{"compound": "HfO2", "space_group": "Pca21", "system": "Si-Si pair (SiHf–SiHf), charge -2, C1 symmetry, local vibrational mode: the 2nd highest of 7", "method": "DFT-r2SCAN", "mode kinetic energy fraction on O at 1.66 Å from the defect's Si": 0.03, "mode kinetic energy fraction on O at 1.67 Å from the defect's Si": 0.02}
{"compound": "cubic In2O3", "system": "Si-Ti pair (SiIn–TiIn), charge +2, C1 symmetry, local vibrational mode: the 2nd highest of 5 found about its light atoms, mainly a stretch of O-Si", "method": "DFT-r2SCAN", "mode kinetic energy fraction on O at 1.69 Å from the defect's Si": 0.52, "mode kinetic energy fraction on the defect Si": 0.30, "mode kinetic energy fraction on O at 1.70 Å from the defect's Si": 0.03, "fraction of the mode's kinetic energy on a nearby O atom": 0.03, "vibration angle of the defect's Si atom from a ⟨111⟩ direction [deg]": 26}
{"compound": "zinc-blende GaAs", "system": "Si-vacancy pair (SiAs–VAs), charge +2, Cs symmetry, local vibrational mode: the 3rd highest of 3, mainly a stretch of Ga-Si", "method": "DFT-r2SCAN", "mode kinetic energy fraction on the defect Si": 0.70, "kinetic energy fraction of the mode localized on a Ga neighbor at 2.41 Å from the defect Si": 0.16, "kinetic energy fraction of the mode localized on a Ga neighbor at 2.33 Å from the defect Si": 0.08, "vibration angle of the defect's Si atom from a ⟨111⟩ direction [deg]": 16}
{"compound": "4H-SiC", "space_group": "P63mc", "system": "P-for-Si substitution neighboring a vanadium-for-Si substitution, 4H polytype, charge 0, C1 symmetry, local vibrational mode: the only one, mostly of atoms other than the defect's P, in a phonon gap", "method": "DFT-r2SCAN", "kinetic energy fraction of the mode localized on a C neighbor at 1.76 Å from the defect P": 0.66, "kinetic energy fraction of the mode localized on a C neighbor at 1.82 Å from the defect P": 0.04, "fraction of the mode's kinetic energy on a nearby V atom": 0.04, "kinetic energy fraction of the mode localized on a C neighbor at 1.83 Å from the defect P": 0.03}
{"compound": "zinc-blende ZnSe", "space_group": "F-43m", "system": "In on Zn's site next to N on Se's site, charge 0, C3v symmetry, local vibrational mode: the 2nd highest of 2, 2-fold degenerate", "method": "DFT-r2SCAN", "mode kinetic energy fraction on the defect N": 0.93, "maximum kinetic energy distribution (KED) fraction among the 3 zinc atoms 2.00 Å from the defect's nitrogen": 0.02, "2nd highest kinetic energy distribution (KED) fraction among the 3 zinc atoms 2.00 Å from the defect's nitrogen": 0.02, "3rd largest fractional contribution to the mode kinetic energy among the 3 Zn neighbors 2.00 Å away from the N of the defect": 0.02}
{"compound": "zincite (ZnO)", "system": "Na-S pair (NaZn–SO), charge +3, C1 but nearly Cs symmetry, local vibrational mode: the 3rd highest of 6 found about its light atoms, mostly of atoms other than the defect's S, in a phonon gap", "method": "DFT-r2SCAN", "remark": "further local modes may be missing", "kinetic energy fraction of the mode localized on a Na neighbor at 2.65 Å from the defect S": 0.49, "fraction of the mode's kinetic energy on a nearby O atom": 0.29, "mode kinetic energy fraction on the defect S": 0.05}
{"compound": "zinc-blende InP", "space_group": "F-43m", "system": "Mg-P pair (MgIn–PIn), charge 0, C1 symmetry, local vibrational mode: the 6th highest of 12 found about its light atoms, mostly of atoms other than the defect's P and Mg, in a phonon gap", "method": "DFT-r2SCAN", "remark": "further local modes may be missing", "proportion of the vibrational mode's kinetic energy localised on one phosphorus atom 2.30 Å from the defect's phosphorus": 0.41, "proportion of the vibrational mode's kinetic energy localised on one phosphorus atom 2.31 Å from the defect's phosphorus": 0.26, "proportion of the vibrational mode's kinetic energy localised on one phosphorus atom 2.25 Å from the defect's phosphorus": 0.10, "mode kinetic energy fraction on the defect Mg": 0.03, "kinetic energy fraction of the mode localized on a P neighbor at 2.55 Å from the defect Mg": 0.03, "fraction of the mode's kinetic energy on a nearby In atom": 0.03}
{"compound": "wurtzite GaN", "space_group": "P63mc", "system": "B-Mn pair (BGa–MnGa), charge +1, C1 symmetry, local vibrational mode: the 7th highest of 10, mostly of atoms other than the defect's B, in a phonon gap", "method": "DFT-r2SCAN", "fraction of the mode's kinetic energy on a nearby N atom (largest contribution among 3 such atoms)": 0.31, "fraction of the mode's kinetic energy on an N atom 1.67 Å from the defect's B (larger fraction of 2 such atoms)": 0.08, "fraction of the mode's kinetic energy on an N atom 1.65 Å from the defect's B (larger fraction of 2 such atoms)": 0.08, "mode kinetic energy fraction on N at 1.65 Å from the defect B atom (lower value of 2 such neighbors)": 0.07, "mode kinetic energy fraction on the 2nd-largest contributor of 3 nearby N atoms": 0.06, "mode kinetic energy fraction on N at 1.67 Å from the defect B atom (lower value of 2 such neighbors)": 0.05}
{"compound": "hexagonal La2O3", "system": "Si-O pair (Si_La–O_i), charge -1, at a 4-fold site of O, C1 but nearly Cs symmetry, local vibrational mode: the 4th highest of 5", "method": "DFT-r2SCAN", "remark": "the structure may be metastable in r2SCAN", "mode kinetic energy fraction on O at 1.68 Å from the defect's Si": 0.40, "fraction of the mode's kinetic energy on an O atom 1.67 Å from the defect's Si (larger fraction of 2 such atoms)": 0.22, "mode kinetic energy fraction on O at 1.67 Å from the defect Si atom (lower value of 2 such neighbors)": 0.21, "mode kinetic energy fraction on the defect Si": 0.09, "mode kinetic energy fraction on the defect O": 0.06}